DFT results

non-crystalline In–Ga–Zn oxide with [In]:[Ga]:[Zn] = 1:2:1, O atom (bonded to 1 In, 1 Ga and 1 Zn; 3.54 Å from the defect) at an O vacancy holding one H (charge -1; as H on metal; the missing O was bonded to 2 In and 1 Ga; nearest metals Ga at 1.6 Å, In at 1.9 Å, In at 2.3 Å, In at 3.2 Å and Zn at 3.3 Å); HSE06 on r2SCAN geometries (remark: such values missed their lab check; a learned potential made the glass; metals trap two of the electrons, and in HSE06 such forms are almost never as stable as charge +1); ¹⁷O C_Q: 5.06 MHz
monoclinic ZrO2 [P21/c], Sn on Zr's site, charge +1, spin 1/2, about C1 symmetry, nucleus: O with 1 Sn at 2.17 Å and 2 Zr at 2.22 to 2.27 Å, with the most spin; r2SCAN on HSE06 geometries; ¹⁷O CQ: -10.0 MHz; N↑ − N↓ in the atom's Voronoi cell: 0.652 electrons
isolated neutral Zr–Ag atom pair, lowest potential curve found, separated-atom asymptote set to zero; scalar-relativistic CCSD(T) (remark: not checked against measurements); interatomic potential energy U(r) at r = 0.4 Å: 5305.9 eV; interatomic potential energy U(r) at r = 0.45 Å: 3742.2 eV; interatomic potential energy U(r) at r = 0.5 Å: 2727.7 eV; interatomic potential energy U(r) at r = 0.6 Å: 1560.7 eV; interatomic potential energy U(r) at r = 0.7 Å: 932.2 eV; interatomic potential energy U(r) at r = 0.8 Å: 552.8 eV
Ca-doped anatase TiO2 with 1 Ca on the Ti sublattice and 2 H at interstitial sites per 16 f.u., most stable of the configurations tested, unstressed C2 structure, axes as in ideal anatase with a ≤ b, single-domain constant-strain values at 0 K; r2SCAN+rVV10 with PBEsol's Born charges and ε∞ (remark: this method missed its lab check); avg. static dielectric constant κ: 42.8; static dielectric tensor component εaa: 50.4; static permittivity in the b direction: 50.4; static dielectric constant along c: 27.6
NH2/NH-terminated β-Si3N4(0001) with 6.0 NH2 nm⁻² and 6.0 NH nm⁻², N atom (in Cl3H2NTa; bonded to 2 H and Ta) of the adsorbed product of the step N-TaCl4* + NH3 → N-TaCl3(NH2)* + HCl (earlier: TaCl5 binds at N-H and loses Cl as HCl), areal coverage of 0.67 per square nanometer; r2SCAN ΔSCF on r2SCAN+rVV10 geometries (remark: its lab check passed, but had no case like this; the product may have lower forms); EB(N 1s) (adsorbate-free surface E_vac = 0, calibrated to one experimental line): 401.50 eV; N 1s binding energy shift relative to the substrate peak: 1.08 eV; initial-state term of ΔEB(N 1s) relative to the substrate line: 0.46 eV; N 1s XPS shift due to final-state effects, measured from the substrate's own peak: 0.62 eV
non-crystalline In–Ga–Zn oxide with [In]:[Ga]:[Zn] = 5:1:6, Zn atom (neighbours O at 1.97, 2.00, 2.09 and 2.19 Å; H at 1.82 Å; nearest metal In at 3.02 Å; 1.82 Å from the defect) at an O vacancy holding two H (charge 0; as two H on metals; the missing O was bonded to 1 In and 3 Zn; nearest metals Zn at 1.9 Å, Zn at 1.9 Å, In at 2.1 Å, Zn at 2.2 Å and In at 3.6 Å); LAK on r2SCAN geometries (remark: such values missed their lab check; a learned potential made the glass); zinc-67 quadrupolar coupling C_Q: 23.8 MHz; EFG asymmetry parameter η: 0.54
non-crystalline In–Ga–Zn oxide with [In]:[Ga]:[Zn] = 2:1:3, O atom (bonded to 1 Ga and 2 Zn; 2.82 Å from the defect) at an O vacancy holding one H (charge +1; as H on metal; the missing O was bonded to 2 In, 1 Ga and 1 Zn; nearest metals In at 2.1 Å, In at 2.3 Å, Ga at 2.3 Å, Zn at 3.0 Å and Zn at 3.4 Å); DFT (r2SCAN) (remark: such values missed their lab check; a learned potential made the glass); ¹⁷O C_Q: 2.20 MHz; EFG asymmetry parameter η: 0.86
Ruddlesden-Popper-type Sr5Ti4O13, (001) film at 0% biaxial strain, space group Ccce, the ideal Ruddlesden-Popper cell's axes a ≤ b; r2SCAN+rVV10 (remark: not checked against measurements; functionals disagree on whether it's polar); ionic polarization calculated from formal charges: 0.0 μC/cm²
H transfer from adsorbed H2O to adsorbed acac, giving Hacac* + OH*, on Ni(111), Hacac: acetylacetone (enol), acac: acetylacetonate; r2SCAN+rVV10//rev-vdW-DF2 (remark: the same calculation in rev-vdW-DF2 missed its lab check); ΔE‡ from the separately adsorbed reactants: 0.21 eV
clean Ru(0001), reaction AlCl3 → AlCl2* + Cl*, 1.01 nm² supercell; r2SCAN+rVV10 (remark: this method missed its lab check on barriers); activation energy from the adsorbed state: 0.03 eV; ΔE‡ relative to the separated reactants: -2.62 eV
ZrCl4 on clean Cu(100), not dissociated, surface concentration 0.99E14 cm-2; vdW-DF2; shortest bond from adsorbate Zr to surface Cu: 2.58 Å
interstitial O2 molecule in a-InGaZnO of composition In:Ga:Zn = 3:1:1, average over sites adjacent to voids; DD-PBE0 (remark: a learned potential made the glass; not checked against measurements, and a related check on crystals missed); (0/2-) defect level below the bottom of the conduction band: 0.53 eV; (0/-) defect level below the bottom of the conduction band: 0.66 eV; (-/2-) defect level below the bottom of the conduction band: 0.41 eV
Si(110) surface with all other sites capped by H, band of the symmetric Si-Cl stretch of Cl bonded to Si (mixed with the Si-Si stretch of Si bonded to three Cl and Si; one mode per cell) at the reacting site after the step SiHCl3(g) → SiCl3* + H* (at two bonded surface atoms (bare Si and bare Si)), cell area 1.3 nm²; rev-vdW-DF2 (remark: not checked against measurements; the product may have lower forms); out-of-plane IR intensity per cell: 35 km/mol
bare α-Al2O3(0001), reaction Al* + 3 Hacnac(g) → Al vacancy holding 3 H + Al(acnac)3(g) (acnac = 4-iminopent-2-en-2-olate) at a top Al atom (originally bonded to 3 O), 1.37 nm² cell; ωB97M-V//r2SCAN+rVV10 (remark: r2SCAN+rVV10 missed its lab check on which materials etch); net reaction energy per atom removed: -2.36 eV
gas-phase ion-pair formation e⁻ + Sb(OEt)2 → Sb(OEt)⁻ + OEt⁺ (rearranged) + e⁻; ωB97M-V//ωB97X-D3(BJ) (remark: not checked against measurements); thermodynamic energy threshold E_thr at 0 K: 7.90 eV
amorphous-phase InGaZnO4, O atom (bonded to 1 In, 2 Ga and 1 Zn; 3.93 Å from the defect) at an O vacancy (charge +2; the missing O was bonded to 1 In, 1 Ga and 2 Zn; nearest metals Zn at 1.9 Å, Ga at 2.1 Å, Zn at 2.5 Å, In at 3.0 Å and Ga at 3.1 Å); LAK on r2SCAN geometries (remark: such values missed their lab check; a learned potential made the glass); ¹⁷O C_Q: -2.64 MHz
the gas-phase dissociative electron attachment e⁻ + GaH(OiPr) → GaH⁻ + OiPr; B2GP-PLYP-D3(BJ)//ωB97X-D3(BJ) (remark: not checked against measurements); thermodynamic energy threshold E_thr at 0 K: 2.44 eV
gaseous P(NMe2)3, name: tris(dimethylamino)phosphine; ωB97X-D3(BJ); zero point energy (ZPE): 6.840 eV
few-layer WSe2 (5 layers, AbA CaC AcA CaC AbA stacking order), stacking sequence read from the bottom up, capital letters denote anions; DFT (LDA) (remark: not checked against measurements); calculated band-gap energy: 0.95 eV
zinc-blende AlN doped with 18.8% Ca on the cation sublattice and compensated by 6.25% vacancies on the N sublattice, σ = 0, single SQS configuration, Al39Ca9N45; r2SCAN+rVV10; Al effective coordination number: 3.8; mean bond length of aluminum atoms: 1.891 Å; Ca effective coordination number: 3.5; mean bond length of calcium atoms: 2.284 Å; N effective coordination number: 3.5; mean bond length of nitrogen atoms: 1.899 Å
AlMe2(OiPr) adsorbed on bare bixbyite In2O3(111), not dissociated, surface concentration 0.56E14 cm-2; RPBE-D3//r2SCAN+rVV10 (remark: not checked against measurements; counts from the monomer, though the vapour can be largely dimers; at best metastable, as a reacted form is lower in r2SCAN+rVV10); adsorption energy E_ads (negative = exothermic): -2.59 eV
stepped Si(001)-(2×1) with rebonded SB steps, Cl-terminated except at the reaction site, reaction Cl* + H* → HCl(g) (recombinative desorption) at two neighbouring rebonded atoms at a step's foot (Ge-Cl and Ge-H), 4.73 nm² surface cell; rev-vdW-DF2//r2SCAN+rVV10 (remark: not checked against measurements; a state with two lone dangling bonds may have a lower, spin-polarized form); energy change of reaction, final state = separated products: 2.14 eV; energy change of reaction up to the adsorbed products: 1.51 eV; desorption energy of the volatile product: 0.63 eV
an isolated pair of neutral Sr and Os atoms, lowest electronic state found, head-on collision, by centre-of-mass energy; scalar-relativistic ωB97M-V (remark: not checked against measurements); closest-approach distance at 300 eV: 0.943 Å; closest-approach distance at 1000 eV: 0.703 Å; closest-approach distance at 3000 eV: 0.517 Å
bare Mo(110), ordered monolayer of the thiol C6H5F9S (R-SH → RS* + ½ H2, R = 1H,1H,2H,2H-perfluorohexyl), 2.86 molecules per nm², 1 per cell; rev-vdW-DF2 (remark: not checked against measurements); reaction energy per molecule relative to the uncoated surface and gas-phase molecules (negative = favorable): -2.92 eV; area-normalized reaction energy with respect to the uncoated substrate and the vapor (negative values favorable): -8.4 eV/nm²; work function Φ of the uncoated substrate: 4.83 eV
the aqueous oxidation of the Si-Si bond of Si(OH)3-SiH3 (a cluster model of silicon) by HOCl, 3 further explicit waters, etchant at 1 mol/L, one-step oxidation; ωB97M-V/SMD//B3LYP-D4 (remark: this method missed its lab check); ΔG‡ at 25 °C (maximum rise in G from the reactants or any prior minimum): 75.5 kJ mol⁻¹; log10(k_Eyring/s⁻¹) per bond at 25 °C with 1 mol/L etchant: -0.4; log10 of the dilute-limit bimolecular TST rate constant per bond in M⁻¹ s⁻¹ at 25 °C: -0.4
gas-phase dissociative ionization e⁻ + Zr(OiPr) → Zr⁺ + OiPr + 2 e⁻; CCSD(T)//ωB97X-D3(BJ) (remark: not checked against measurements; an atom's spin-orbit lowering may be too small); thermodynamic energy threshold E_thr at 0 K: 11.69 eV
amorphous In-Zn-O with In:Zn = 1:5, H atom (of a hydroxyl; nearest O at 0.996 and 1.63 Å; its O has Zn at 1.95 Å (which has 4 O), In at 2.23 Å (5 O)) at interstitial H (charge -1; as a hydroxyl; nearest metals Zn at 2.4 Å, Zn at 2.5 Å, In at 2.6 Å, Zn at 2.7 Å and In at 2.9 Å); DFT (r2SCAN) (remark: such values missed their lab check, which had only other elements; a learned potential made the glass; it may ionize in a larger cell; metals trap two of the electrons, and in HSE06 such forms are almost never as stable as charge +1); NQCC C_Q for ²H: 0.199 MHz; EFG asymmetry parameter η: 0.09
isolated neutral Zn–Y atom pair, energies in the center-of-mass system, collision at zero impact parameter, lowest state found; scalar-relativistic CCSD(T) (remark: not checked against measurements; less sure, as one determinant describes the pair poorly); closest-approach distance at 1 eV: 2.359 Å; closest-approach distance at 10 eV: 1.673 Å
NbH2* → NbH* + H* on the Si-terminated NbSi2(10-12) surface; harmonic transition-state theory on RPBE//rev-vdW-DF2 (remark: the surface itself rearranges); log10 of the forward rate coefficient in s⁻¹ at 200 °C: 8.9; log10 of the forward rate coefficient in s⁻¹ at 300 °C: 9.7; log10 of the forward rate coefficient in s⁻¹ at 400 °C: 10.2; log₁₀(k_−1/s⁻¹), reverse step, per site with θ = 1 for each reacting adsorbate, T = 300 °C: 10.0
reaction Ir(EtCp)(cod)(g) + 15/2 N2H4(g) → Ir(s) + 15 HCN(g) + 18 H2(g), cod: 1,5-cyclooctadiene; rev-vdW-DF2 (remark: this method missed its lab check, putting depositions too far uphill); reaction energy from total electronic energies: 18.54 eV; reaction Gibbs energy at 200 °C with all gaseous species at partial pressures of 1 bar: -3.08 eV; reaction Gibbs energy at 300 °C with all gaseous species at partial pressures of 1 bar: -6.55 eV; reaction Gibbs energy at 400 °C with all gaseous species at partial pressures of 1 bar: -10.08 eV
dissociative electron attachment to gas-phase Se(CF3)Cl producing SeCl⁻ and CF3; B2GP-PLYP-D3(BJ)//ωB97X-D3(BJ) (remark: not checked against measurements); thermodynamic energy threshold E_thr at 0 K: 0.04 eV
isolated neutral Mg–Br atom pair, lowest potential curve found, separated-atom asymptote set to zero; scalar-relativistic MP2 (remark: not checked against measurements); interatomic potential energy U(r) at r = 0.5 Å: 868.5 eV; interatomic potential energy U(r) at r = 0.7 Å: 295.5 eV; interatomic potential energy U(r) at r = 0.8 Å: 178.6 eV; interatomic potential energy U(r) at r = 0.9 Å: 113.6 eV; interatomic potential energy U(r) at r = 1 Å: 75.65 eV; interatomic potential energy U(r) at r = 1.1 Å: 51.88 eV